Computed values

When CaTiO3 (perovskite, 8 f.u. cell, 6 Pb in place of Ca) (one SQS supercell, lattice and ions fully relaxed) is calculated with DFT-PBEsol (remark: not checked against measurements; functionals give different forms of the perovskite cell), the energy of formation from the perovskites, 0.25 CaTiO3 + 0.75 PbTiO3 is 53.6 meV per formula unit.